Calculated properties

H-passivated Si(001)-2×1, neutral Sn atom on Si's site, cell area 2.36 nm² | r²SCAN+rVV10 | Hirshfeld charge of the Sn atom (in the sixth atomic layer): 0.08 e | Hirshfeld charge of the Sn atom (in the ninth atomic layer): 0.08 e
clean Si(001)-2×1, with its top layer of Sb, reaction Sn (adatom) + Sb (top layer) → Sn (top layer) + Sb (adatom) (incorporation of an adatom), 2.36 nm² cell | r²SCAN+rVV10 (remark: includes a rearrangement of the surface) | Hirshfeld charge of the Sn atom (in the top layer): 0.07 e